Computed values

r²SCAN gives Hf3Ge (P42/n) (species: H2) an energy liberated on incorporation of H2 of 1.78 eV per molecule and a H2 uptake by weight in the first reaction step of 0.17 %.